Compound	Symmetry	Case	Theory	Remark	Result
cubic Al	Fm-3m	interstitial I diffusion, at rest I takes a site of Al and pushes that atom out, under 1 bar of I2, as if the solution stayed dilute and no compound formed	PBEsol + harmonic transition-state theory on rescaled r²SCAN geometries and vibrations	not checked against measurements; the small cell strains the interstitial, raising its energy; the small cell strains the saddle, raising its energy; one saddle of the network is mostly a move of host atoms, with an assumed prefactor; a lower path may have been missed; reaching this path from the most stable site may cost more	base-10 logarithm of the permeability in atoms per meter per second at 100 °C -65.3; base-10 logarithm of the permeability in atoms per meter per second at 400 °C -28.5; base-10 logarithm of the permeability in atoms per meter per second at 800 °C -11.4
tetragonal Ta	P4_2/mnm	interstitial S diffusion, in the fastest direction, along [001], under 1 bar each of H2S and H2, as if the solution stayed dilute and no compound formed	PBEsol + harmonic transition-state theory on rescaled r²SCAN geometries and vibrations	not checked against measurements; beyond the dilute limit, so only a formal value	base-10 logarithm of the permeability in atoms per meter per second at 100 °C 12.1; base-10 logarithm of the permeability in atoms per meter per second at 400 °C 15.2; base-10 logarithm of the permeability in atoms per meter per second at 800 °C 16.8
Ti2N	P42/mnm	P migration by the interstitial mechanism, at rest P takes a site of N and pushes that atom out, in the fastest direction, along [001], under 1 bar of P2, as if the solution stayed dilute and no compound formed	r²SCAN + harmonic transition-state theory	not checked against measurements; the lowest interstitial has a host atom off its site, which may take a high barrier to reach; in the undisturbed crystal it would dissolve less, bind to vacancies more strongly and perhaps move faster; one saddle of the network is mostly a move of host atoms, with an assumed prefactor; a lower path may have been missed; reaching this path from the most stable site may cost more; beyond the dilute limit, so only a formal value	base-10 logarithm of the permeability in atoms per meter per second at 100 °C 11.4